Calculated properties

| Compound | Space group | Case | Functional | Remark | Result |
|---|---|---|---|---|---|
| purple plague (AuAl2) | Fm-3m | orientation-averaged, single crystal, diffuse surface scattering (p = 0) | RPBE + a Boltzmann size-effect model | not checked against measurements; its bulk resistivity comes from a calculation that missed its lab check | 295 K resistivity of a 5 nm-thick film 16.0 μΩ cm; 295 K resistivity of a 10 nm-thick film 11.4 μΩ cm; 295 K resistivity of a 20 nm-thick film 8.92 μΩ cm; 295 K resistivity of a 50 nm-thick film 7.35 μΩ cm |
| hcp Mg | - | single-crystalline, (11-20) top surface, I ∥ [0001], specularity parameter p = 0 at all surfaces | r2SCAN + a Boltzmann size-effect model | - | 295 K resistivity of a 5 nm-thick film 10.7 μΩ cm; 295 K resistivity of a 10 nm-thick film 7.40 μΩ cm; 295 K resistivity of a 20 nm-thick film 5.54 μΩ cm |
| B19 MoIr | Pmma | (100) top surface, current along [010], single crystal with fully diffuse surfaces | r2SCAN + a Boltzmann size-effect model | not checked against measurements; its bulk resistivity comes from a calculation that missed its lab check; the phonons aren't converged | 295 K resistivity of a 5 nm-thick film 16.4 μΩ cm; 295 K resistivity of a 10 nm-thick film 14.0 μΩ cm; 295 K resistivity of a 20 nm-thick film 12.7 μΩ cm |
| MnP-type NiSi | - | (101) single crystal, in-plane transport perpendicular to [010], fully diffuse surface scattering (p = 0) | r2SCAN + a Boltzmann size-effect model | not checked against measurements; its bulk resistivity comes from a calculation that missed its lab check | 295 K resistivity of a 5 nm-thick film 23.9 μΩ cm; 295 K resistivity of a 10 nm-thick film 17.0 μΩ cm; 295 K resistivity of a 20 nm-thick film 13.1 μΩ cm |
| MgAg2Zn | Fm-3m | averaged over orientations, single crystal with fully diffuse surfaces | RPBE + a Boltzmann size-effect model | not checked against measurements; its bulk resistivity comes from a calculation that missed its lab check | 295 K resistivity of a 5 nm-thick film 14.0 μΩ cm; 295 K resistivity of a 10 nm-thick film 10.0 μΩ cm; 295 K resistivity of a 20 nm-thick film 7.84 μΩ cm; 295 K resistivity of a 50 nm-thick film 6.48 μΩ cm |
| OsSi | Pm-3m | (110) top surface, current in that plane and perpendicular to [001], single crystal with fully diffuse surfaces | r2SCAN + a Boltzmann size-effect model | not checked against measurements; its bulk resistivity comes from a calculation that missed its lab check | 295 K resistivity of a 5 nm-thick film 23.7 μΩ cm; 295 K resistivity of a 10 nm-thick film 15.3 μΩ cm; 295 K resistivity of a 20 nm-thick film 10.4 μΩ cm |
| CuAuSn | I4/mmm | (101) single crystal, in-plane transport perpendicular to [010], fully diffuse surface scattering (p = 0) | r2SCAN + a Boltzmann size-effect model | not checked against measurements; its bulk resistivity comes from a calculation that missed its lab check | 295 K resistivity of a 5 nm-thick film 32.0 μΩ cm; 295 K resistivity of a 10 nm-thick film 23.3 μΩ cm; 295 K resistivity of a 20 nm-thick film 18.9 μΩ cm |
| CrB-type NbB | Cmcm | (101) single crystal, in-plane transport perpendicular to [10-1], fully diffuse surface scattering (p = 0) | r2SCAN + a Boltzmann size-effect model | not checked against measurements; its bulk resistivity comes from a calculation that missed its lab check | 295 K resistivity of a 5 nm-thick film 19.5 μΩ cm; 295 K resistivity of a 10 nm-thick film 14.4 μΩ cm; 295 K resistivity of a 20 nm-thick film 11.5 μΩ cm |
| A15 Mo3Al | Pm-3n | (001) single crystal, in-plane transport perpendicular to [100], fully diffuse surface scattering (p = 0) | r2SCAN + a Boltzmann size-effect model | not checked against measurements; its bulk resistivity comes from a calculation that missed its lab check | 295 K resistivity of a 5 nm-thick film 41.8 μΩ cm; 295 K resistivity of a 10 nm-thick film 31.1 μΩ cm; 295 K resistivity of a 20 nm-thick film 25.7 μΩ cm |
| NbPd2 | Immm | (100) single crystal, in-plane transport perpendicular to [010], fully diffuse surface scattering (p = 0) | r2SCAN + a Boltzmann size-effect model | not checked against measurements; its bulk resistivity comes from a calculation that missed its lab check | 295 K resistivity of a 5 nm-thick film 30.6 μΩ cm; 295 K resistivity of a 10 nm-thick film 25.8 μΩ cm; 295 K resistivity of a 20 nm-thick film 23.2 μΩ cm |
| Ta2AlC MAX phase | - | (11-20) single crystal, in-plane transport perpendicular to [1-100], fully diffuse surface scattering (p = 0) | r2SCAN + a Boltzmann size-effect model | not checked against measurements; its bulk resistivity comes from a calculation that missed its lab check | 295 K resistivity of a 5 nm-thick film 102 μΩ cm; 295 K resistivity of a 10 nm-thick film 78.4 μΩ cm; 295 K resistivity of a 20 nm-thick film 64.9 μΩ cm |
| MgAu2Ga | P63/mmc | single-crystalline, (0001) top surface, I ∥ [11-20], specularity parameter p = 0 at all surfaces | r2SCAN + a Boltzmann size-effect model | not checked against measurements; its bulk resistivity comes from a calculation that missed its lab check | 295 K resistivity of a 5 nm-thick film 13.6 μΩ cm; 295 K resistivity of a 10 nm-thick film 10.2 μΩ cm; 295 K resistivity of a 20 nm-thick film 8.30 μΩ cm |
| D022 VNi3 | I4/mmm | single-crystalline, (101) top surface, I ∥ [010], specularity parameter p = 0 at all surfaces | r2SCAN + a Boltzmann size-effect model | not checked against measurements; its bulk resistivity comes from a calculation that missed its lab check | 295 K resistivity of a 5 nm-thick film 23.0 μΩ cm; 295 K resistivity of a 10 nm-thick film 18.7 μΩ cm; 295 K resistivity of a 20 nm-thick film 16.3 μΩ cm |
| rock-salt SnP | Fm-3m | (110) top surface, current in that plane and perpendicular to [1-10], single crystal with fully diffuse surfaces | r2SCAN + a Boltzmann size-effect model | not checked against measurements; its bulk resistivity comes from a calculation that missed its lab check | 295 K resistivity of a 5 nm-thick film 14.9 μΩ cm; 295 K resistivity of a 10 nm-thick film 12.0 μΩ cm; 295 K resistivity of a 20 nm-thick film 10.5 μΩ cm |
| Cu3Au-type VIr3 | - | orientation-averaged, single crystal, diffuse surface scattering (p = 0) | r2SCAN + SOC + a Boltzmann size-effect model | not checked against measurements; its bulk resistivity comes from a calculation that missed its lab check | 295 K resistivity of a 5 nm-thick film 23.3 μΩ cm; 295 K resistivity of a 10 nm-thick film 18.1 μΩ cm; 295 K resistivity of a 20 nm-thick film 15.2 μΩ cm; 295 K resistivity of a 50 nm-thick film 13.5 μΩ cm |
| LiPtGa2 | Fm-3m | averaged over orientations, single crystal with fully diffuse surfaces | r2SCAN + SOC + a Boltzmann size-effect model | not checked against measurements; its bulk resistivity comes from a calculation that missed its lab check | 295 K resistivity of a 5 nm-thick film 23.7 μΩ cm; 295 K resistivity of a 10 nm-thick film 18.0 μΩ cm; 295 K resistivity of a 20 nm-thick film 15.0 μΩ cm; 295 K resistivity of a 50 nm-thick film 13.3 μΩ cm |